ordered HgSe0.2Te0.8 in No. 8, (0 1 0)-oriented surface, 4.6 Å film | r2SCAN | E_vac − E_CBM: 3.8 eV
Au1 Br6 K1 in No. 2 | r2SCAN | a: 5.193 Å | b: 7.292 Å | c: 7.743 Å
Bi2 Ni4 Sb2 Zr3 in No. 42, neutral Bi on the Zr site (Bi_Zr) (site 1 of 2), 33-atom cell, from the pure elements | PET-OMat-S (machine-learned potential) | E_f: 2.8 eV
Nb1 Ru3 in No. 194, (0001)-oriented surface, 4.3 Å film | rVV10 | electronic density of states near the Fermi level (within about 0.2 eV): 1.300 states/eV per atom
Mg4Au3Ga in P4/mmm, Sn substituting for Ga, 1 in 4 | HSE06 (remark: doubtful: it includes the strain energy of another functional's geometry) | substitution energy E_sub: 0.2 eV
A15 V3Au, Ti substitutional on Au (Ti_Au), 1 in 8 | PBEsol+DMFT | maximum long-time d-shell magnetic moment in the paramagnetic phase: 0.551 μ_B | maximum equal-time d-shell moment: 1.995 μ_B
Mo1 Rh5 V4 in No. 123, Ti substitutional on vanadium (Ti_V) (site 1 of 2), 25% Ti | AM05 | electronic density of states near the Fermi level (within about 0.4 eV): 1.052 states/eV per atom
ordered In0.6Al0.4Sb in No. 119, (1 0 0)-oriented surface, 6.8 Å film | HSE06 | E_vac − E_CBM: 4.5 eV
Ni2 Rh1 Sc4 in No. 166, neutral Sc vacancy (V_Sc) (11-fold site), 28-atom cell, from the pure elements | OFR2 (remark: doubtful: it includes the strain energy of another functional's geometry) | E_f: 1.9 eV
Al3 La2 Mg1 Pt2 in No. 8, (0 1 0)-oriented surface, 6.5 Å film | r2SCAN | electronic density of states near the Fermi level (within about 0.2 eV): 0.682 states/eV per atom
Ag1 In2 Sr1 in No. 63, neutral In on the Ag site (In_Ag), 32-atom cell, from the pure elements | r²SCAN+SOC (remark: doubtful: it includes the strain energy of another functional's geometry) | E_f: -0.1 eV
Cu6 Nb1 Te8 W1 in No. 115, neutral Cu on the Te site (Cu_Te) (next to 3 Cu and 1 W), 32-atom cell | r2SCAN | average outward displacement of the defect's nearest neighbors: -0.178 Å | largest displacement of a host atom: 0.228 Å
LaMnSiN in P4/nmm, neutral Si vacancy, 32-atom cell | r2SCAN | electronic density of states near the Fermi level (within about 0.4 eV): 0.436 states/eV per atom | DOS spin polarization near EF: -24.10 % | total spin magnetic moment of the cell: 19.52 μ_B | max. atomic spin moment ms: 3.316 μ_B
Pb2 S2 Se1 Sn1 in No. 164 | PBEsol | elastic stiffness constant C44: 50.46 GPa | Poisson's ratio (Hill): 0.264 | isotropic aggregate VP: 3.727 km s⁻¹ | vt (polycrystal): 2.110 km s⁻¹ | Debye temperature from elastic constants: 236.2 K
Ge3 Pt2 Si1 Ti4 in No. 38 | r2SCAN | vt (polycrystal): 3.086 km s⁻¹ | Debye temperature from elastic constants: 411.0 K
TiW8 in I4/mmm, (110) surface, 6.7 Å film | EAM (force field) | γ_surf: 2.7 J/m2
ordered PdSe0.5S1.5 in No. 7, freestanding sheet, 2 layers | EV93 | theoretical energy band gap: 0.5 eV
AgCo2GaF8 in Cmmm, neutral Co vacancy, 24-atom cell, from the pure elements | PBEsol (remark: not the ground state) | E_f: 0.6 eV
Bi1 Cl4 Se2 in No. 2 | HSE06+D3 | ρ: 3.867 g cm⁻³ | mean nearest-neighbour distance: 2.555 Å | a: 7.298 Å | b: 7.229 Å | c: 8.708 Å | mean Se–neighbor distance (2 nearest neighbors): 2.288 Å
Fe3 Si1 in No. 194, (0001)-oriented surface, 6.1 Å film | rVV10 | theoretical energy band gap: 0.0 eV; vs experiment: bulk Fe3 Si1 (Fm-3m): band gap = 0 eV (metallic, no gap)
I6 Na2 Tc1 in No. 148, freestanding sheet, 2 layers | rVV10 | work function: 5.9 eV
6H-BaFeO3, Ir substitutional on Fe (Ir_Fe) (site 1 of 2), 1 in 6 | r2SCAN (remark: doubtful) | doped-site bond distance d_avg, averaged over the 6 nearest neighbours: 1.963 Å
Ag2B2SSe3 in P1 | evGW0@PBEsol | median ħω of optical transitions: 5.827 eV
MnGa4 in R-3m, Cr substituting for Mn, 1 in 6 | HSE06 | electronic density of states near the Fermi level (within about 0.4 eV): 0.206 states/eV per atom | DOS spin polarization near EF: 1.82 % | total spin magnetic moment of the cell: 0.154 μ_B | max. atomic spin moment ms: 2.593 μ_B
Ag3 In4 Sn1 Sr2 in No. 115, neutral Ag vacancy (V_Ag) (5-fold site), 30-atom cell, from the pure elements | r²SCAN+SOC (remark: doubtful: it includes the strain energy of another functional's geometry) | E_f: 0.8 eV
InPd4Sb3 in Imm2, (010) surface, 16.8 Å film | MS-B86bl | work function: 4.7 eV
K4SnPbSe2Te2 in Pm | PET-OMAD-S (machine-learned potential) | compression modulus: 14 GPa
Ga1 Sb1 in No. 166, (10-11)-oriented surface, 11.1 Å film | PBEsol | work function: 4.4 eV; vs experiment: Ga1 Sb1 (zincblende, F-43m): work function = 4.76 eV
Cs1 F3 Na2 in No. 71, (0 1 0)-oriented surface, 6.9 Å film | HSE12s | theoretical energy band gap: 6.8 eV
K2 Li2 S4 Th1 in No. 12, (0 1 0)-oriented surface, 4.1 Å film | GAM | E_vac − E_CBM: 2.2 eV
β-Ga2Se3 in No. 9, Sc substitutional on Ga (Sc_Ga) (site 2 of 2), 1 in 20 | LDA (remark: doubtful: it includes the strain energy of another functional's geometry) | substitution energy E_sub: -1.7 eV
Pt1 Ta5 in No. 12, (1 0 0)-oriented surface, 9.6 Å film | HSE06 (remark: doubtful: the cells may differ in a second way, such as a distortion that only some of them made, so their differences needn't come from the stated change) | work function: 4.0 eV